First-principles data

crystal & symmetry & case & theory & result \\
\hline
RhSb3 & Im-3 & -2.4% biaxial strain in the (001) plane & revTPSS & energy relative to the unstrained cell 20.21 meV/atom; mean in-plane stress, positive in tension -5.678 GPa \\
ordered Hf$_{0.5}$Zr$_{0.5}$GeO$_4$ & I$\bar{4}$ & uniaxial ε_[001] = -4.5%, ε$_⊥$ = 0 & MACE-MPA-0 (machine-learned potential) & energy relative to the unstrained cell 23.34 meV/atom; uniaxial stress, positive in tension -16.62 GPa \\
W$_2$MoSi$_6$ & C222 & under uniaxial strain of +0.5% in the [001] direction & CHGNet 0.3.0 (machine-learned potential) & energy relative to the unstrained cell 0.094 meV/atom; uniaxial stress, positive in tension 0.448 GPa \\
ordered Ba$_{0.5}$Sr$_{0.5}$ZrO$_3$ & Pmm2 & uniaxial ε_[010] = -1.5%, ε$_⊥$ = 0 & DFT (PBEsol) & energy relative to the unstrained cell 3.509 meV/atom; uniaxial stress, positive in tension -4.864 GPa \\